Calculated properties

Formula	Symmetry	System	Method	Remark	Result
AlCr6P	Pm-3	-	HSEsol	-	Poisson's ratio (Hill average) 0.251; longitudinal speed of sound in a polycrystal 8.528 km/s; transverse speed of sound in a polycrystal 4.914 km/s; elastic Debye temperature 734.1 K
ScInPbCl6	P312	-	r²SCAN	-	formation energy -1.74 eV/atom
HfO6SrTe	P312	-	r²SCAN	doubtful	hole mass (harmonic mean over directions) 5.136 m_e
Cu4Fr3Rb	Pmmm	-0.5% (001) biaxial strain	GGA-PBEsol	-	volume 35.7 Å³/atom
Al6Cu	C2/m	-	LDA (VWN)	-	density of states within about 0.2 eV of the Fermi level 0.353 states/eV per atom
Pd3AuZn	C2/c	-	DFT-LDA	-	density of states within about 0.2 eV of the Fermi level 0.439 states/eV per atom
Sc4NiIn3	P4/mmm	spins ferromagnetic	r²SCAN	-	density of states within about 0.4 eV of the Fermi level 0.575 states/eV per atom; spin polarisation near the Fermi level 16.97 %; largest spin moment on one atom 0.320 μB
CaSe2Y	P6_3/mmc	-	AM05	-	volume 24.4 Å³/atom
BaCuZn2	Cmcm	+3% (100) biaxial strain	r²SCAN-L	doubtful: the average over energy may be far from the value at the Fermi level itself, and can even change the other way	density of states within about 0.2 eV of the Fermi level 0.456 states/eV per atom
Ag5Pt3	P4/mmm	-	PET-MAD-S 1.6 (machine-learned potential)	-	formation energy 0.00 eV/atom
ordered SnZnSe0.25S0.25Te1.5	P-1	-	PET-MAD-S 1.6 (machine-learned potential)	-	shear modulus (Hill average) 21.63 GPa; Young's modulus (Hill average) 54.70 GPa; Poisson's ratio (Hill average) 0.265; longitudinal speed of sound in a polycrystal 3.293 km/s; transverse speed of sound in a polycrystal 1.863 km/s; elastic Debye temperature 205.9 K
AlNa2NiO4	P2/m	-	HSE	not the ground state	computed band gap 1.40 eV
VRu2WN4	P3m1	-	RPA@r²SCAN	-	formation energy 0.06 eV/atom
C6H4S4	P21/c	at 6 GPa	r²SCAN+D3(BJ)	-	hole mass (harmonic mean over directions) 1.368 m_e
Ca3OTe2	P-3m1	-	r²SCAN	-	formation energy -2.04 eV/atom
BiInMn2Pd4	R-3m	-	r²SCAN	-	magnetic moment 1.14 μB/atom